| Crystal | Space group | Functional | Effective mass of holes in the a–b plane [m_e] | Hole effective mass along the c axis [m_e] |
|---|---|---|---|---|
| rhombohedral Ba3IrNaO6 | R-3c, No. 167 | r2SCAN meta-GGA | 24 | 36 |